Computed values

Formula, Space group, Case, Method, Result
Y5Ni2Sb, I4/mcm, -, r2SCAN meta-GGA, V/N 24.4 Å³/atom
RbSb, P212121, "temperature: 600, carriers: holes, doping: 19", r2SCAN meta-GGA, "p-type power factor anisotropy at 600 K (AMSET, best-axis peak over worst-axis value at the same doping) 24.5; p-type zT_max at 600 K for an assumed κ_lat 0.19; DP constant for holes 0.9 eV; high-frequency dielectric constant ε_∞ used in the AMSET calculation 6.9; relative permittivity ε_r (static, AMSET input) 10.5; effective polar phonon frequency in energy units 9 meV"